Calculated properties

| Formula | Space group | Case | Method | Remark | Result |
|---|---|---|---|---|---|
| SrMgCu2 | P6_3/mmc | neutral Sr vacancy, periodic cell with 32 atoms | HSE06 | - | near-Fermi-level density of states (DOS, window half-width ≈ 0.4 eV) 0.402 states/eV per atom |
| Ba2AuIn3Al4 | P-4m2 | neutral N interstitial defect, periodic cell with 30 atoms | HSE06 | - | near-Fermi-level density of states (DOS, window half-width ≈ 0.4 eV) 0.291 states/eV per atom |
| V7Ni6 | R-3m | vanadium-site Hf (6-fold site), sublattice concentration 1/28 | GGA-PBEsol | - | near-Fermi-level density of states (DOS, window half-width ≈ 0.4 eV) 1.235 states/eV per atom |
| NbAu2 | P6/mmm | - | rev-vdW-DF2 | - | near-Fermi-level density of states (DOS, window half-width ≈ 0.4 eV) 0.370 states/eV per atom |
| Co4PtNi15 | P4/mmm | Pd substituting for Co (site 2 of 2), 25% Pd | GGA-PBEsol | - | near-Fermi-level density of states (DOS, window half-width ≈ 0.4 eV) 1.375 states/eV per atom; near-E_F spin polarization -64.63 %; net spin magnetic moment per cell 15.42 μ_B; maximum spin magnetic moment on a single atom 1.816 μ_B |
| SrNi3O4 | Pm-3n | - | r²SCAN | - | near-Fermi-level density of states (DOS, window half-width ≈ 0.4 eV) 0.353 states/eV per atom |
| Ti2RuCoSi2 | Pmn2_1 | - | HSEsol | - | near-Fermi-level density of states (DOS, window half-width ≈ 0.4 eV) 0.442 states/eV per atom |
| Sr2HfAlO6 | Fm-3m | neutral Hf vacancy, periodic cell with 40 atoms | BLYP | - | near-Fermi-level density of states (DOS, window half-width ≈ 0.4 eV) 0.827 states/eV per atom |
| Rh3IrGe4 | Pm | - | OFR2 | - | near-Fermi-level density of states (DOS, window half-width ≈ 0.4 eV) 0.477 states/eV per atom |
| NbRu2Al | Fm-3m | Sb substituting for Ru, 25% Sb | GGA-PBEsol | - | near-Fermi-level density of states (DOS, window half-width ≈ 0.4 eV) 0.503 states/eV per atom |
| BiSb2GaTe6 | Cm | neutral Te vacancy (site 5 of 6), periodic cell with 30 atoms | HISS | doubtful: the average over energy may be far from the value at the Fermi level itself, and can even change the other way | near-Fermi-level density of states (DOS, window half-width ≈ 0.4 eV) 0.120 states/eV per atom |
| Pt2B | P63/mmc | Li substituting for Pt, 1 in 16 | HSE12s+SOC | - | near-Fermi-level density of states (DOS, window half-width ≈ 0.4 eV) 0.348 states/eV per atom |
| YZrZn2 | Fm-3m | Y-site La, sublattice concentration 1/8 | r²SCAN | - | near-Fermi-level density of states (DOS, window half-width ≈ 0.4 eV) 0.850 states/eV per atom |
| SrPd2InSi | P4/nmm | - | rev-vdW-DF2 | - | near-Fermi-level density of states (DOS, window half-width ≈ 0.4 eV) 0.536 states/eV per atom |
| La5Zn3 | P4/mmm | - | GGA-PBEsol | - | near-Fermi-level density of states (DOS, window half-width ≈ 0.4 eV) 1.044 states/eV per atom |
| Ba7Al4Ge9 | Fmm2 | Al-site Sn (4-fold site), sublattice concentration 1/8 | HSE06 | - | near-Fermi-level density of states (DOS, window half-width ≈ 0.4 eV) 0.244 states/eV per atom |
| LaZnRhGe2 | I-4m2 | neutral C interstitial defect, periodic cell with 25 atoms | HSE06 | - | near-Fermi-level density of states (DOS, window half-width ≈ 0.4 eV) 0.327 states/eV per atom |
| WMoSTe3 | Pm | Br substituting for Te (site 3 of 6), 1 in 12 | r2SCAN+D3(BJ) | - | near-Fermi-level density of states (DOS, window half-width ≈ 0.4 eV) 0.302 states/eV per atom |
| Ir3InAl2 | P4/mmm | neutral Ir vacancy (8-fold site), 24-atom cell | HISS | - | near-Fermi-level density of states (DOS, window half-width ≈ 0.4 eV) 0.186 states/eV per atom |
| Pt4AuCu | P4/mmm | neutral Cu vacancy, 24-atom cell | r²SCAN | - | near-Fermi-level density of states (DOS, window half-width ≈ 0.4 eV) 1.080 states/eV per atom |
| Ta2Ti3C5 | R-3m | Ge substituting for C (next to 6 Ti), 1 in 20 | BEEF-vdW | - | near-Fermi-level density of states (DOS, window half-width ≈ 0.4 eV) 0.302 states/eV per atom |
| Sc4InBiN2 | P-6m2 | neutral Bi vacancy, periodic cell with 32 atoms | HSE06 | - | near-Fermi-level density of states (DOS, window half-width ≈ 0.4 eV) 0.398 states/eV per atom |
| BaLaAu2Zn2 | P-3m1 | Zn-site In, sublattice concentration 1/8 | AM05 | - | near-Fermi-level density of states (DOS, window half-width ≈ 0.4 eV) 0.712 states/eV per atom |
| Zr5NbC6 | C2/m | C-site Si (site 2 of 2), sublattice concentration 1/18 | GGA-PBEsol | - | near-Fermi-level density of states (DOS, window half-width ≈ 0.4 eV) 0.235 states/eV per atom |
| LaPt4Ge12 | Im-3 | neutral Ge-on-Pt antisite, periodic cell with 34 atoms | GGA-PBEsol | - | near-Fermi-level density of states (DOS, window half-width ≈ 0.4 eV) 0.399 states/eV per atom |
| W | Im-3m | Sb substituting for W, 1 in 32 | optB88-vdW | - | near-Fermi-level density of states (DOS, window half-width ≈ 0.4 eV) 0.505 states/eV per atom |
| AuAg2Sn | P4/mmm | neutral Au-on-Ag antisite, periodic cell with 32 atoms | vdW-DF-cx | - | near-Fermi-level density of states (DOS, window half-width ≈ 0.4 eV) 0.306 states/eV per atom |
| RhNiSi2 | P4mm | - | HSE06 | - | near-Fermi-level density of states (DOS, window half-width ≈ 0.4 eV) 0.248 states/eV per atom |
| Sr3CaAl8 | P3m1 | Na substituting for Sr (next to 12 Al and 4 Sr), 1 in 9 | r2SCAN+rVV10 | - | near-Fermi-level density of states (DOS, window half-width ≈ 0.4 eV) 0.441 states/eV per atom |
| Zr3V2C5 | C2/m | - | GGA-PBEsol | - | near-Fermi-level density of states (DOS, window half-width ≈ 0.4 eV) 0.397 states/eV per atom |
| Hf6CoSe2 | P31m | Se-site Te, sublattice concentration 1/6 | vdW-DF3-opt1 | - | near-Fermi-level density of states (DOS, window half-width ≈ 0.4 eV) 0.629 states/eV per atom |
| Mg4Rh3Ni | R-3m | neutral Rh vacancy (8-fold site), periodic cell with 32 atoms | r2SCAN+rVV10 | - | near-Fermi-level density of states (DOS, window half-width ≈ 0.4 eV) 0.545 states/eV per atom |